Simulation summary

compound  symmetry  method  E_surf [J/m²]
monoclinic Fe4Mn4MgBa7O24 (22-1) surface  No. 8  r2SCAN meta-GGA  0.88
rhombohedral Pd4Th3 (3-1-21) surface  No. 148  r2SCAN+rVV10  1.60